Computed values

At the rev-vdW-DF2 level, BF3 [No. 176] shows a total magnetic moment per atom of 0.0 μB/atom.

At the r²SCAN+rVV10 level, Na2NbN2 [R-3m] shows a 1064 nm reflectivity contrast between light polarizations of 44 points.

According to r2SCAN meta-GGA, Sn2OsRu3TaY [No. 25] has a mass per unit volume of 12.33 g/cm3, an energy above the convex hull of competing phases of 62 meV atom⁻¹ and an E_coh of 6.09 eV per atom.

According to rev-vdW-DF2, Nb2CSb [No. 160] has a total magnetic moment per atom of 0.0 μB/atom.

According to LDA against the same mixture relaxed again, Li3Y13O10N6 [P4/mmm] (compare: mixture) has an energy above the competing phase assemblage in the local-density approximation of 19 meV atom⁻¹.

At the r²SCAN+rVV10 level, SnHgCu2Te2Se2 [No. 5] shows a shear modulus G of 20 GPa and an E-modulus of 55 GPa.

According to an optimally tuned hybrid (PBE-based), AgBa2Li3Te4 [No. 26] has a SR exact-exchange weight from optimal tuning of 42.7 % and a ⟨r²⟩ − ⟨r⟩² of the Wannier function used for tuning of 3.31 Å².

According to r²SCAN+rVV10, Sr3As4 [No. 43] has a bulk modulus B0 of 43 GPa.